Computed values

KAcSn2O6 (R32, rhombohedral); DFT-r2SCAN; minimum optical vibrational frequency -70 cm-1